Computed values

Compound; Case; Theory; Remark; Result
cubic (B1) Al0.67Sc0.33N with 2.08% cation-site Be and 2.08% anion-site O substitution; fully relaxed Al31Sc16BeN47O supercell, one special quasi-random structure; HSE06 on r2SCAN+rVV10 geometries; this method missed its lab check; computed energy band gap (counting any defect levels) 2.60 eV
wz-AlN with a cation-site La concentration of 33.3%; (0001) film, +2% biaxial strain, one Al32La16N48 SQS; r2SCAN+rVV10; the same calculation in HSE06 missed its lab check; computed energy band gap (counting any defect levels) 2.08 eV
(Ca, Zr)-codoped w-AlN with Ca on 16.7% and Zr on 16.7% of cation sites; (0001) film, +3% biaxial strain, one Al32Ca8Zr8N48 SQS; GGA-PBEsol; the same calculation in HSE06 missed its lab check; computed energy band gap (counting any defect levels) 1.42 eV
Si-doped rutile TiO2 (1 Si replacing Ti in 8 formula units); pseudomorphic (101) layer on IrO2, P-1 symmetry; HSE06 on r2SCAN+rVV10 geometries; not checked against measurements; computed energy band gap 3.44 eV
tetragonal (P42/nmc) phase of ZrO2 with cation-site La on 3.12% of cation sites and anion-site Cl on 1.56% of anion sites; fully relaxed Zr31LaO63Cl supercell, one special quasi-random structure; LDA; "not checked against measurements; the tetragonal cell is distorted, and is tetragonal only on average"; computed energy band gap (counting any defect levels) 3.96 eV
monoclinic (P21/c) HfO2 with Ce on 6.25% of the cation sites, with the dopants filling adjacent cation planes in turn, normal to the polar phase's c axis; stress-free, Hf30Ce2O64 cell; HSE06 on r2SCAN+rVV10 geometries; not checked against measurements; computed energy band gap (counting any defect levels) 3.99 eV
HfO2:(Y,Nb) in the polar Pca2₁ phase, on 6.25% and 6.25% of cation sites respectively; stress-free, single Hf28Y2Nb2O64 special quasirandom structure, collective polarization reversal through the Pbcm intermediate with oxygen crossing the cation planes; HSE06 on r2SCAN+rVV10 geometries; -; computed energy band gap (at the transition state) 4.72 eV
wz-GaN with a cation-site Sc concentration of 25%; (0001) film, +3% biaxial strain, Ga36Sc12N48 SQS cell, homogeneous polarization switching via the h-BN-like structure; HSE06 on r2SCAN+rVV10 geometries; -; computed energy band gap (at the transition state) 2.90 eV
(Mg, Zr)-codoped w-AlN with Mg on 8.33% and Zr on 8.33% of cation sites; zero pressure, single Al40Mg4Zr4N48 SQS realization, uniform (no nucleation or domain walls) switching through the layered hexagonal structure; HSE06 on r2SCAN+rVV10 geometries; -; computed energy band gap (at the transition state) 2.98 eV
(Mg, Ti)-codoped w-AlN with Mg on 8.33% and Ti on 8.33% of cation sites; fully relaxed Al40Mg4Ti4N48 supercell, one special quasi-random structure; HSE06; this method missed its lab check; computed energy band gap (counting any defect levels) 3.30 eV
(Zn, Si)-codoped w-AlN with Zn on 8.33% and Si on 8.33% of cation sites; (0001) film, -3% biaxial strain, Al40Zn4Si4N48 SQS cell, homogeneous polarization switching via the h-BN-like structure; HSE06 on r2SCAN+rVV10 geometries; -; computed energy band gap (at the transition state) 4.38 eV
(Sc, Li) co-doped rutile TiO2 (1 Ti-site Sc and 1 interstitial Li in 8 f.u.); lowest-energy configuration found, zero stress, space group P1; HSE06 on r2SCAN+rVV10 geometries; not checked against measurements; computed energy band gap 3.72 eV
beryllium-doped tetragonal Hf0.5Zr0.5O2 (space group P42/nmc) with Be on 6.25% of its cation sites and compensating vacancies on 3.12% of its O sites; fully relaxed Hf15Zr15Be2O62 supercell, one special quasi-random structure; HSE06 on r2SCAN+rVV10 geometries; not checked against measurements; computed energy band gap (counting any defect levels) 5.75 eV
polar orthorhombic (Pca21) ZrO2; (001) film at -1% biaxial strain; G0W0@r2SCAN on r2SCAN+rVV10 geometries; not checked against measurements; computed energy band gap 5.79 eV
Al-doped, O-deficient anatase TiO2 (2 Al_Ti + 1 V_O in 12 f.u.); one special quasirandom structure, stress-free, space group P1; DD-PBE0 on r2SCAN+rVV10 geometries; not checked against measurements; computed energy band gap 4.34 eV
wz-ZnO with a cation-site Cd concentration of 16.7%; zero stress, single Zn40Cd8O48 SQS, lowest-energy unconstrained switching path found, 48 f.u. reversed; HSE06 on r2SCAN+rVV10 geometries; -; computed energy band gap (at the transition state) 2.20 eV